Calculated properties

Q: What does r2SCAN+rVV10 give for HfTiZrNi4Si4 (Imm2)?
A: The heat of formation is -0.89 eV per atom.

Q: What does r2SCAN+rVV10 give for alpha-MnMoO4 (C2/m) (remark: not the ground state)?
A: The maximum site-projected spin moment is 4.247 μB.